Calculated properties

Compound, Functional, Remark, Static dielectric constant
amorphous In18Ga8Te74, DFT-r2SCAN, a learned potential made the glass, 25.1
Hf0.91Zr0.09O1.11N0.6 glass, DFT-r2SCAN, a learned potential made the glass, 23.4
Hf0.37Si0.32Al0.31O1.71N0.09 glass, DFT-r2SCAN, a learned potential made the glass, 9.88
amorphous Ge23Ga17Se60, DFT-r2SCAN, a learned potential made the glass, 12.3
"Al2O3-TiO2-ZrO2 glass (41.1 mol% TiO2 and 17 mol% ZrO2, balance Al2O3)", DFT-r2SCAN, a learned potential made the glass, 15.0
Hf0.5La0.39Zr0.11O1.47N0.22 glass, DFT-r2SCAN, a learned potential made the glass, 22.4
SiO1.33N0.44 glass, DFT-r2SCAN, a learned potential made the glass, 4.73
Se89P11 glass, DFT-r2SCAN, a learned potential made the glass, 9.11
Al0.55Si0.45O1.07N0.44 glass, DFT-r2SCAN, a learned potential made the glass, 7.40
Te45Se29Ge26 glass, DFT-r2SCAN, a learned potential made the glass, 16.2
amorphous Zn31Mg30In29Ga10 oxide, DFT-r2SCAN, a learned potential made the glass, 12.5
amorphous Ta54Zr26Ti20 oxide, DFT-r2SCAN, a learned potential made the glass, 22.0
amorphous Si87Mg13 oxynitride with 43% N, DFT-r2SCAN, a learned potential made the glass, 6.91
"Ta2O5-HfO2-La2O3 glass (31.9 mol% HfO2 and 6.7 mol% La2O3, balance Ta2O5)", DFT-r2SCAN, a learned potential made the glass, 18.7
Zn0.51Sn0.49O1.49 glass, DFT-r2SCAN, a learned potential made the glass, 14.0
BaO-doped SiO2 glass (17 mol% BaO), DFT-r2SCAN, a learned potential made the glass, 5.85
"SiO2-Ta2O5-ZrO2 glass (28.6 mol% ZrO2 and 19 mol% Ta2O5, balance SiO2)", DFT-r2SCAN, a learned potential made the glass, 9.90
La0.9Al0.1O1.5 glass, DFT-r2SCAN, a learned potential made the glass, 25.3
amorphous Ta52Ba27Te21 oxide, DFT-r2SCAN, a learned potential made the glass, 16.1
Si0.77Y0.23O1.06N0.55 glass, DFT-r2SCAN, a learned potential made the glass, 9.47
amorphous La88Hf12 oxide, DFT-r2SCAN, a learned potential made the glass, 25.8
Hf0.7Y0.3O0.92N0.62 glass, DFT-r2SCAN, a learned potential made the glass, 23.5
Al0.64Y0.36O1.5 glass, DFT-r2SCAN, a learned potential made the glass, 12.9
Zr0.7Si0.3O2 glass, DFT-r2SCAN, a learned potential made the glass, 15.8
amorphous In50Sn40Ga10 oxide, DFT-r2SCAN, a learned potential made the glass, 15.3
Si0.86Zr0.14O0.69N0.88 glass, DFT-r2SCAN, a learned potential made the glass, 8.19
B2O3/GeO2-doped SiO2 glass (13 mol% B2O3 and 5.6 mol% GeO2), DFT-r2SCAN, a learned potential made the glass, 3.86
Ti0.68Zr0.32O2 glass, DFT-r2SCAN, a learned potential made the glass, 27.8
amorphous Hf70Ga30 oxide, DFT-r2SCAN, a learned potential made the glass, 17.2
Si0.74H0.17N0.09 glass (2.329 g/cm3), DFT-r2SCAN, a learned potential made the glass, 15.9
"TiO2-PbO-TeO2 glass (41 mol% TeO2 and 15 mol% PbO, balance TiO2)", DFT-r2SCAN, a learned potential made the glass, 25.9
amorphous La54Ta24Zr22 oxide, DFT-r2SCAN, a learned potential made the glass, 23.3